Calculated properties

According to r2SCAN-L, Ga2AlPSb2 (P3m1, No. 156) (uniaxial strain ∥ [1-100]: +1.5%) has a theoretical energy gap of 0.00 eV. According to BLYP, LaRh2SiAs (I4mm, No. 107) has a theoretical energy gap of 0.00 eV. At the r2SCAN level, MgTa2S6 (Imm2, No. 44) shows a theoretical energy gap of 0.32 eV. At the PBEsol+DMFT level, Hf2Ru (P-3m1, No. 164) shows a theoretical energy gap of 0.00 eV. According to LDA, ordered ZnS0.25Se0.25Te0.5 (I-42m, No. 121) has a theoretical energy gap of 0.92 eV. At the HSE06 level, La2YCu3O6 (C2/m) shows a theoretical energy gap of 3.89 eV. At the r2SCAN level, ordered Mg0.8Zn0.2O (I4/mmm, No. 139) (pressurized to 12 GPa) shows a theoretical energy gap of 3.84 eV. At the rev-vdW-DF2 level, boron monoselenide (R-3m, No. 166) (biaxial ε_∥ = +1%, (0001) plane) shows a theoretical energy gap of 1.72 eV. At the AM05 level, antiperovskite Sr3PbO (Pm-3m, No. 221) (biaxial ε_∥ = +1%, (110) plane) shows a theoretical energy gap of 0.00 eV. According to vdW-DF, ordered Cd0.8Hg0.2Se0.4Te0.6 (R3m, No. 160) has a theoretical energy gap of 0.00 eV. At the HSE06 level, TaFe2In (Fm-3m, No. 225) shows a theoretical energy gap of 1.52 eV. According to PBEsol, Cs2LaLuS4 (P-3m1, No. 164) has a theoretical energy gap of 2.10 eV.